Simulation summary

DFT (PBEsol) gives Mo (bcc) sigma-5 (310)[001] symmetric tilt boundary containing Cr (A = 0.78 nm² per solute) (remark: the same calculation in r2SCAN missed its lab check) an E_seg at the most favorable segregation site, relative to a substitutional site in bulk Mo (negative if bound) of -0.18 eV.